compound, case, theory, remark, Arrhenius activation energy of molecular desorption (250 °C) [eV], log10 of the rate constant of molecular desorption in s⁻¹ (150 °C), log10 of the rate constant of molecular desorption in s⁻¹ (250 °C)
amorphous SiO2 with 4.1 OH per nm², "pentakis(dimethylamido)tantalum adsorbed on a full inhibitor layer of bis(dimethylamino)dimethylsilane (bound by SiMe2(NMe2)2 + H* → SiC4H12N* + C2H7N; 2.1 per nm²), 1.45 nm² cell", transition-state theory on HSE06-D3(BJ)//r²SCAN+rVV10, not checked against measurements; one patch of a glass that a learned potential made; the slab has a lower form; with estimated vibrations, 0.77, 10.5, 12.3